Q: What does AM05 give for Ta3NbN4O4 (space group Cm) (remark: doubtful: it includes the strain energy of another functional's geometry)?
A: The energy of mixing from TaNO and NbNO in the C2/m structure is 6.106 meV/atom.